Simulation summary

CaLaNiPd (No. 38)
functional: r2SCAN
abs. cross section per particle volume (small sphere in water, 400–700 nm): 18 μm²/μm³
abs. cross section per particle volume (small sphere in water, 700–1350 nm): 6.3 μm²/μm³

MoIr3Al2 (No. 123)
functional: r2SCAN
minimum Ir–Al interatomic distance: 2.57 Å
minimum Mo–Ir interatomic distance: 2.76 Å

Ti2CoNi5 (No. 55)
functional: r²SCAN + spin-orbit coupling
magnetocrystalline anisotropy K: 0.090 MJ/m³
magnetocrystalline energy: 0.051 meV per magnetic atom
spin contribution to the magnetization: 0.09 T

magnesium selenate (No. 64)
functional: r2SCAN
4p orbital population per Se atom (occupied states): 1.4
barycentre of the filled part of the Se 4p band referenced to the valence band edge E_v: -5.51 eV
2p orbital population per O atom (occupied states): 5.0
barycentre of the filled part of the O 2p band referenced to the valence band edge E_v: -2.33 eV

V8Ga4CN3 (No. 164)
functional: r2SCAN
Fermi-level density of states: 0.68 per eV per atom

Pa6BCl15 (Im-3m)
functional: r²SCAN+rVV10
CBM effective mass: 5.90 mₑ

Tb2AuAl6Si4 (No. 166)
functional: r2SCAN
unscreened Drude plasma frequency ħω_p: 4.14 eV
lowest of the three principal unscreened plasma energies: 1.45 eV
lowest plasmon frequency: 15.65 eV
solar absorptance of an opaque sample: 48 %
VLT (10 nm film): 24 %
width of the photon-energy range with hyperbolic dispersion: 0.42 eV

SrB2O4 (P21/c)
functional: r2SCAN
average Bader volume per Sr atom: 16.3 Å3
average Bader volume per B atom: 1.2 Å3
average Bader volume per O atom: 13.0 Å3

IrPtAg (No. 129)
functional: r2SCAN
5d orbital population per Ir atom (occupied states): 7.8
occupied Ir 5d band center relative to the Fermi level: -3.88 eV
5d orbital population per Pt atom (occupied states): 9.0
occupied Pt 5d band center relative to the Fermi level: -3.36 eV
4d orbital population per Ag atom (occupied states): 9.9
occupied Ag 4d band center relative to the Fermi level: -4.59 eV

NiSbSe (No. 198)
functional: r2SCAN
real relative permittivity (n² − k²) at 633 nm: 6.5
imaginary part of the dielectric function at 633 nm: 20

Ba2Pd3AuSn4 (No. 115)
functional: r2SCAN
DOS at the Fermi level (SOC included): 0.50 per eV per atom

PdAg2Zn (P4/mmm)
functional: r2SCAN
unscreened plasma frequency: 6.26 eV
Fermi-surface rms average of v_F: 10.6 ×10⁵ m/s
bulk resistivity × electron mean free path: 14.3 ×10⁻¹⁶ Ω m²
minimum plasma frequency: 4.78 eV
largest intraband plasma frequency: 6.88 eV
best-axis ρλ: 12.5 ×10⁻¹⁶ Ω m²